Simulation summary

BiSbSe2Te, sheet | HSE06@PBE | calculated bandgap 1.4 eV
CdSn5O6 in Pmm2, neutral Sn vacancy (site 3 of 3), 24-atom cell | r²SCAN+rVV10 | density of states within about 0.4 eV of the Fermi energy 0.145 states/eV per atom
fcc Al, (110) slab, 12.8 Å film | DFT (PBEsol) (remark: doubtful) | density of states within about 0.2 eV of the Fermi energy 0.433 states/eV per atom
lautite (CuAsS) in Pnma, neutral As vacancy, 24-atom cell, from the pure elements | DFT (PBEsol) | formation energy E_f 1.4 eV
CdMgSSe in R3m | revPBE+D3(BJ) (remark: doubtful: it includes the strain energy of another functional's geometry) | formation energy from the elements -0.9 eV atom⁻¹
In2GaAs3 in P3m1 | DFT (PBEsol) | mean atomic volume 26 A^3/atom
IrCoSi2 in P21, No. 4, (001) slab, 4.6 Å film | DFT (PBE) | work function φ 4.7 eV
B2 CoFe in Pm-3m, (110) surface, 10.0 Å film | DFT (PBE) | surface formation energy 2.3 J/m²